1. SrO2 (C2/c): HSEsol net moment 0.00 μB/atom
2. Sc₄Bi₂N₃ (P3̄m1): r2SCAN net moment 0.00 μB/atom
3. YB₃O₆ (C2/c): r2SCAN net moment 0.00 μB/atom
4. Pd₅YLaSi₂ (P4/mmm): r2SCAN net moment 0.00 μB/atom
5. PaSiSe (Immm): r2SCAN net moment 0.00 μB/atom
6. Ir₄OsMnRe₂ (Pmma): r2SCAN net moment 0.00 μB/atom
7. Mo₃Ti₂HfC₆ (R3m): r2SCAN net moment 0.00 μB/atom
8. Hf₂₂N₂₃ (P3̄m1): r2SCAN net moment 0.00 μB/atom
9. AgNdO₂ (R3̄m): r2SCAN (remark: 4f moments left out) net moment 0.00 μB/atom
10. LaIrO (Cmcm): r2SCAN net moment 0.00 μB/atom
11. In4SbTe3 (Pm-3m): r2SCAN+rVV10 net moment 0.00 μB/atom
12. beta-CrPO₄: r2SCAN net moment 0.00 μB/atom
13. BeB2 (P6/mmm): r2SCAN+rVV10 net moment 0.00 μB/atom
14. BeLaB₅ (P4mm): r2SCAN net moment 0.00 μB/atom
15. Ba2(BO3)Br (P-3m1): r2SCAN+rVV10 net moment 0.00 μB/atom
16. Zr₂CuO₅ (P1̄): r2SCAN+U+rVV10 net moment 0.00 μB/atom
17. HfTa8Al (C2/m): r2SCAN net moment 0.00 μB/atom
18. Zr₂₀Y₁₇N₄₀ (R3m): r2SCAN net moment 0.00 μB/atom
19. InZrF7 (P21/c): r2SCAN net moment 0.00 μB/atom
20. PbZn6Pd7F42 (R-3): r2SCAN0 net moment 0.00 μB/atom
21. Ga₂₇As₂₅N₂ (P1): HSE06 net moment 0.00 μB/atom
22. AlInCs₂F₆ (Fm3̄m): r2SCAN+rVV10 net moment 0.00 μB/atom
23. half-Heusler LiGaSn (F-43m): r2SCAN net moment 0.00 μB/atom
24. ZrGa₅ZnN₇ (P2₁): r2SCAN net moment 0.00 μB/atom